Compound  Theory  Remark  Reaction energy at infinite separation of the adsorbed species [eV]
surface reaction cyclo[C(CHC)CH(O)CHCHCHCH](ads) → cyclo[C(CHC)CH(O)CHCCHCH](ads) + H(ads) on Ru(101̄1)  rev-vdW-DF2  not checked against measurements  -0.06